Computed values

r²SCAN-D4//PBE0-D3(BJ) run on gas-phase reaction Hf(NMe2)3(Me-amd) → Hf(NMe2)3 + Me-amd, Me-amd: N,N'-dimethylacetamidinato (remark: not checked against measurements) finished: bond dissociation enthalpy at 298 K = 440.3 kJ mol⁻¹
ωB97M(2)//PBE0-D3(BJ) run on gas-phase reaction InH2(CF3) → InH(CF3) + H (remark: not checked against measurements) finished: bond dissociation enthalpy at 298 K = 298.8 kJ mol⁻¹
ωB97M-V//PBE0-D3(BJ) run on gas-phase reaction SiMe3(OMe) → SiMe2(OMe) + Me finished: bond dissociation enthalpy at 298 K = 399.0 kJ mol⁻¹, Gibbs free energy change of the reaction at 298 K and 1 bar = 348 kJ mol⁻¹, Gibbs free energy change of the reaction at 500 K and 1 bar = 313 kJ mol⁻¹, Gibbs free energy change of the reaction at 700 K and 1 bar = 279 kJ mol⁻¹
CCSD(T)//PBE0-D3(BJ) run on gas-phase reaction Hf(NMe2)3(NEt2) → Hf(NMe2)3 + NEt2 (remark: not checked against measurements) finished: bond dissociation enthalpy at 298 K = 398.6 kJ mol⁻¹
CCSD(T)//PBE0-D3(BJ) run on the gas-phase reaction Hf(CF3)(NMe2)3 → Hf(NMe2)3 + CF3 (remark: not checked against measurements) finished: bond dissociation enthalpy at 298 K = 360.7 kJ mol⁻¹
CCSD(T)//PBE0-D3(BJ) run on gas-phase reaction GeMe3(OH) → GeMe2(OH) + Me finished: bond dissociation enthalpy at 298 K = 338.4 kJ mol⁻¹
PBE0-D3(BJ) run on gas-phase reaction W(SiMe3)Cl5 → WCl5 + SiMe3 (remark: not checked against measurements; spin-orbit coupling is treated only roughly) finished: bond dissociation enthalpy at 298 K = 132.7 kJ mol⁻¹, reaction entropy at a temperature of 298 K and a pressure of 1 bar = 171 J/(mol K)
ωB97M-V//PBE0-D3(BJ) run on gas-phase reaction AlMe2(SiH3) → AlMe2 + SiH3 (remark: not checked against measurements) finished: bond dissociation enthalpy at 298 K = 300.8 kJ mol⁻¹, Gibbs free energy change of the reaction at 298 K and 1 bar = 262 kJ mol⁻¹, Gibbs free energy change of the reaction at 500 K and 1 bar = 234 kJ mol⁻¹, Gibbs free energy change of the reaction at 700 K and 1 bar = 207 kJ mol⁻¹
PBE0-D3(BJ) run on gas-phase reaction RuH2(CO)4 → RuH2(CO)3 + CO (remark: this method missed its lab check) finished: bond dissociation enthalpy at 298 K = 163.0 kJ mol⁻¹, reaction entropy at a temperature of 298 K and a pressure of 1 bar = 161 J/(mol K)
PBE0-D3(BJ) run on gas-phase reaction BMe2(iPr) → BMe2 + iPr (remark: not checked against measurements) finished: bond dissociation enthalpy at 298 K = 381.6 kJ mol⁻¹, reaction entropy at a temperature of 298 K and a pressure of 1 bar = 191 J/(mol K)
PBE0-D3(BJ) run on gas-phase reaction B(iPr)3 → B(iPr)2 + iPr (remark: not checked against measurements) finished: bond dissociation enthalpy at 298 K = 381.0 kJ mol⁻¹, reaction entropy at a temperature of 298 K and a pressure of 1 bar = 219 J/(mol K)
ωB97M(2)//PBE0-D3(BJ) run on gas-phase reaction Rh(EtCp)(CO)2 → Rh(CO)2 + EtCp (remark: not checked against measurements; far from the other functionals) finished: bond dissociation enthalpy at 298 K = 410.3 kJ mol⁻¹
ωB97M-V//PBE0-D3(BJ) run on gas-phase reaction SiMe3(CF3) → SiMe2(CF3) + Me finished: bond dissociation enthalpy at 298 K = 401.5 kJ mol⁻¹, Gibbs free energy change of the reaction at 298 K and 1 bar = 350 kJ mol⁻¹, Gibbs free energy change of the reaction at 500 K and 1 bar = 314 kJ mol⁻¹, Gibbs free energy change of the reaction at 700 K and 1 bar = 279 kJ mol⁻¹
ωB97M(2)//PBE0-D3(BJ) run on the gas-phase reaction CFCl3 → CFCl2 + Cl finished: bond dissociation enthalpy at 298 K = 314.9 kJ mol⁻¹
ωB97M-V//PBE0-D3(BJ) run on gas-phase reaction ZnMe(NHEt) → ZnMe + NHEt (remark: not checked against measurements) finished: bond dissociation enthalpy at 298 K = 319.9 kJ mol⁻¹, Gibbs free energy change of the reaction at 298 K and 1 bar = 275 kJ mol⁻¹, Gibbs free energy change of the reaction at 500 K and 1 bar = 242 kJ mol⁻¹, Gibbs free energy change of the reaction at 700 K and 1 bar = 209 kJ mol⁻¹
ωB97M-V//PBE0-D3(BJ) run on the gas-phase reaction Mn(dmp)2 → Mn(dmp) + dmp, dmp: 3-dimethylaminopropyl (remark: not checked against measurements) finished: bond dissociation enthalpy at 298 K = 322.7 kJ mol⁻¹, Gibbs free energy change of the reaction at 298 K and 1 bar = 256 kJ mol⁻¹, Gibbs free energy change of the reaction at 500 K and 1 bar = 209 kJ mol⁻¹, Gibbs free energy change of the reaction at 700 K and 1 bar = 162 kJ mol⁻¹
CCSD(T)//PBE0-D3(BJ) run on gas-phase reaction SiH3(dmp) → SiH3 + dmp, dmp: 3-dimethylaminopropyl (remark: not checked against measurements) finished: bond dissociation enthalpy at 298 K = 359.4 kJ mol⁻¹
r²SCAN-D4//PBE0-D3(BJ) run on gas-phase reaction Cu(nacnac)(C2H4) → Cu(nacnac) + C2H4, nacnac: N,N'-dimethyl-2,4-pentanediiminato (remark: this method missed its lab check) finished: bond dissociation enthalpy at 298 K = 165.0 kJ mol⁻¹
r²SCAN-D4//PBE0-D3(BJ) run on the gas-phase reaction Ru(dmpd)2 → Ru(dmpd) + dmpd, dmpd: 2,4-dimethylpentadienyl (remark: not checked against measurements) finished: bond dissociation enthalpy at 298 K = 444.6 kJ mol⁻¹
r²SCAN-D4//PBE0-D3(BJ) run on gas-phase reaction S(OEt)2 → S(OEt) + OEt (remark: not checked against measurements) finished: bond dissociation enthalpy at 298 K = 243.1 kJ mol⁻¹
ωB97M(2)//PBE0-D3(BJ) run on gas-phase reaction SnMe3(iPr-amd) → SnMe3 + iPr-amd, iPr-amd: N,N'-diisopropylacetamidinato (remark: not checked against measurements) finished: bond dissociation enthalpy at 298 K = 314.3 kJ mol⁻¹
ωB97M-V//PBE0-D3(BJ) run on gas-phase reaction Fe(dmamp)3 → Fe(dmamp)2 + dmamp, dmamp: 1-dimethylamino-2-methyl-2-propoxo (remark: not checked against measurements; a ground state's spin is unsure) finished: bond dissociation enthalpy at 298 K = 256.0 kJ mol⁻¹, Gibbs free energy change of the reaction at 298 K and 1 bar = 188 kJ mol⁻¹, Gibbs free energy change of the reaction at 500 K and 1 bar = 140 kJ mol⁻¹, Gibbs free energy change of the reaction at 700 K and 1 bar = 92 kJ mol⁻¹
CCSD(T)//PBE0-D3(BJ) run on the gas-phase reaction AlEt3(PH3) → AlEt3 + PH3 finished: bond dissociation enthalpy at 298 K = 44.9 kJ mol⁻¹
CCSD(T)//PBE0-D3(BJ) run on gas-phase reaction HfCp(OMe)3 → HfCp(OMe)2 + OMe (remark: not checked against measurements) finished: bond dissociation enthalpy at 298 K = 476.0 kJ mol⁻¹